1. Ta2C (tantalum hemicarbide) (#164), Cd diffusing by the vacancy mechanism, replacing tantalum, with a tantalum-site vacancy as its partner: r2SCAN meta-GGA magnetic moment of Cd (in the lowest state) 0 μB, relaxation volume (in the lowest state) 0.6 Å³, shortest Cd-C distance (in the lowest state) 2.49 Å, shortest Cd-Ta distance (in the lowest state) 2.84 Å
2. Ta2AlC (#194), Cd atom occupying a Ta lattice site: r2SCAN meta-GGA magnetic moment of Cd 0 μB, relaxation volume 5.1 Å³, shortest Cd-C distance 2.56 Å, shortest Cd-Al distance 2.65 Å, shortest Cd-Ta distance 3.10 Å